Calculated properties

- trisilylamine adsorbed on W(110), with half a layer of O in threefold hollows (2×1), coverage 0.88 per nm², intact: r2SCAN+rVV10 (remark: at best metastable, as a reacted form is lower in r2SCAN+rVV10) length of the shortest adsorbate-to-surface H-W bond 1.95 angstrom, largest change in Si–H bond distance upon adsorption 0.073 angstrom, largest change in Si–N bond distance upon adsorption 0.021 angstrom
- atomic H adsorbed on bare tetragonal W2N(001), of the β-Mo2N type, coverage 0.68 per nm²: RPBE (remark: the surface is metastable, as it has a lower form) length of the shortest adsorbate-to-surface H-W bond 1.75 angstrom